At the r²SCAN level, an excess Na atom in non-crystalline Ni$_{50}$Zr$_{50}$ (initial guess: largest voids, structure relaxed, mean across sites) (remark: a learned potential made the glass) shows a Bader charge of Na at the saddle point of the lowest-barrier hop of 0.70 e, an atomic volume of Na from Bader analysis, saddle point of the easiest hop of 7.6 Å^3, an atomic magnetic moment of Na at the saddle of the minimum-barrier hop of 0 Bohr magnetons and a shortest interatomic distance to Na at the saddle point of the minimum-barrier jump of 2.53 angstrom.

According to r²SCAN (VASP), interstitial Na at the single Shockley stacking fault (3,1) on (0001) in carborundum (SiC) (No. 186) (polytype 4H, Zhdanov numbers along the outward normal of the Si face, net charge +1) has a Bader atomic charge of Na, minimum-energy site close to the fault's middle of 0.7 e and a shortest Na-C distance on the lowest site near the fault's middle of 2.087 angstrom.

According to r²SCAN, Na on Mg's site next to a vacancy of O in MgO (Fm-3m) (charge +1, atom: Na with 5 O at 2.17 to 2.21 Å, part of the defect) has a ground-state partial charge on sodium from Bader analysis of 0.81 e.